Calculated properties

With r²SCAN, we obtain for the (021) surface of TiPdCu2 in Pmmn an adsorption energy of H by r2SCAN of -0.53 eV, an adsorption energy of N by r2SCAN of -0.97 eV and an adsorption energy of H less that of N by r2SCAN of 0.443 eV.
With r2SCAN+rVV10, we obtain for monoclinic AlNaTe$_3$ in P2$_1$/c a volume of 33.7 Å³/atom.